Task: estimate the DFT-r2SCAN result for ThCr2Si2-type CeNi2As2.
Answer: maximum local spin magnetic moment μ_spin within a sphere 0.86 Bohr magnetons

Task: estimate the DFT-r2SCAN result for NaEuO2 (sodium europium oxide) [C2/c].
Answer: calculated E_gap 0.00 eV

Task: estimate the DFT-r2SCAN result for the Sr-Mn-Pt compound Sr2MnPt2 [Immm] (remark: metallic, and in good metals electrons carry most of the heat).
Answer: B/G ratio 2.12, longitudinal wave velocity 3.60 km/s, sound velocity vT (shear mode) 1.94 km/s, average acoustic velocity 2.16 km/s, Debye temperature θD 223 K and minimum phonon thermal conductivity 0.50 W/mK

Q: What does DFT-r2SCAN give for Y2TaB6 [P6/mmm]?
A: The R at λ = 450 nm is 43 %, the R at λ = 550 nm is 47 %, the R at λ = 633 nm is 48 % and the R at λ = 650 nm is 48 %.

Task: estimate the DFT-r2SCAN result for LiGdCu2P2 (lithium gadolinium copper phosphide) [P-3m1].
Answer: R at λ = 450 nm 41 %, R at λ = 550 nm 44 %, R at λ = 633 nm 45 % and R at λ = 650 nm 45 %

Q: What does r²SCAN+U give for Li4MgNi3O8 (lithium magnesium nickel oxide) [P2/c]?
A: The volume per atom is 8.3 Å³/atom.

Task: estimate the DFT-r2SCAN result for Ca2TaPt3Si4 (calcium tantalum platinum silicide) [P-4m2].
Answer: L* (CIELAB colour) 79, CIELAB a* -4, b* (CIELAB color) 5 and C* (CIELAB color) 6

Task: estimate the DFT-r2SCAN result for the Ag-Zn-Al compound AgZn3Al4 [C2/m].
Answer: abs. cross section per particle volume (small sphere in water, 400–700 nm) 4.3 μm²/μm³ and abs. cross section per particle volume (small sphere in water, 700–1350 nm) 1.3 μm²/μm³

Task: estimate the DFT-r2SCAN result for ScCrPd14 [P4/mmm].
Answer: mean Bader effective charge QB of Sc 1.66 e, mean Bader effective charge QB of Cr 1.04 e and mean Bader effective charge QB of Pd -0.19 e

Task: estimate the r²SCAN+rVV10 result for TiVSe2I2 [Imm2].
Answer: ΔE_hull 16 meV atom⁻¹, E_coh per atom 4.09 eV per atom, calculated density 5.35 g cm⁻³ and formation energy per atom including spin-orbit coupling -1.054 eV per atom

Q: What does DFT-r2SCAN give for K6TeO6 [R-3]?
A: The energy spacing of the two uppermost valence bands is 0.00 eV.

Task: estimate the DFT-r2SCAN result for K6InF12 [R-3].
Answer: effective valence band density of states (300 K) 2.7e+21 cm^-3, VB1–VB2 splitting in the spin channel of the VBM 0.00 eV and E_VBM − E_VBM(opposite spin) 0.00 eV

Q: What does DFT-r2SCAN give for CsZnF3 (cesium zinc fluoride) [P63/mmc]?
A: The ΔE_hull is 18 meV atom⁻¹, the E_coh per atom is 3.73 eV per atom and the calculated density is 4.73 g cm⁻³.

Q: What does DFT-r2SCAN give for monazite-type CaSeO4?
A: The average Bader volume of Ca is 12.0 Å3, the average Bader volume of Se is 7.9 Å3 and the average Bader volume of O is 14.7 Å3.

Task: estimate the r²SCAN+rVV10 result for C10H13BrO2 [P21].
Answer: E_form -0.19 eV per atom

Q: What does DFT-r2SCAN give for the Ni-Pd-Pt-Cu compound NiPdPtCu [I-4m2]?
A: The average Bader volume of Ni is 10.4 Å3, the average Bader volume of Pd is 14.7 Å3, the average Bader volume of Pt is 17.4 Å3 and the average Bader volume of Cu is 10.3 Å3.

Q: What does DFT-r2SCAN give for Y12Co6Pb [Im-3]?
A: The shortest Co–Co bond length is 2.15 Å, the distance between the nearest yttrium and cobalt atoms is 2.71 Å and the distance between the nearest yttrium and lead atoms is 3.50 Å.

Q: What does DFT-r2SCAN give for ordered CuIn0.5Al0.5SeS [P1]?
A: The B/G ratio is 2.49, the longitudinal wave velocity is 4.83 km/s, the sound velocity vT (shear mode) is 2.47 km/s, the average acoustic velocity is 2.77 km/s, the Debye temperature θD is 297 K and the minimum phonon thermal conductivity is 0.71 W/mK.

Q: What does DFT-r2SCAN give for the K-Au-Sn compound KAu3Sn3 [Pmmn] (remark: metallic, and in good metals electrons carry most of the heat)?
A: The B/G ratio is 2.89, the longitudinal wave velocity is 3.03 km/s, the sound velocity vT (shear mode) is 1.47 km/s, the average acoustic velocity is 1.65 km/s, the Debye temperature θD is 170 K and the minimum phonon thermal conductivity is 0.40 W/mK.

Task: estimate the DFT-r2SCAN result for ordered TaW0.2Mo0.8 [P4/mmm].
Answer: spectral width of the indefinite-permittivity range 0.00 eV and mean interband ε″ (800–2500 nm) 29

Task: estimate the r²SCAN+rVV10 shifted to the HSE06 gap result for C12H10Br2N2Zn [P-1].
Answer: calculated excess of the optical onset over the energy gap 0.13 eV, optical absorption edge at 10 μm⁻¹ (direct transitions only) 3.05 eV, linear absorption coefficient (direct transitions, 589 nm) 0.00 per μm and limiting efficiency of a 0.5-micrometre-thick solar cell based on the direct absorption spectrum 4.6 %

Task: estimate the r²SCAN+rVV10 result for Sr5PbS6 (strontium lead sulfide) [C2/m].
Answer: mean Bader effective charge QB of Sr 1.52 e, mean Bader effective charge QB of Pb 1.04 e and mean Bader effective charge QB of S -1.44 e

Task: estimate the DFT-r2SCAN result for the V-Al compound VAl5 [P6322].
Answer: volume per atom 15.1 Å³/atom

Task: estimate the DFT-r2SCAN result for ZrTaP (zirconium tantalum phosphide) [Pnma].
Answer: Zr-site Vzz 1.31 ×10²¹ V/m², asymmetry parameter of the electric field gradient at Zr 0.96, unsigned quadrupole coupling constant (QCC) of Zr 5.56 MHz, Zr NQR frequency ν_NQR (highest line) 1.48 MHz, Ta-site Vzz -12.3 ×10²¹ V/m² and asymmetry parameter of the electric field gradient at Ta 0.15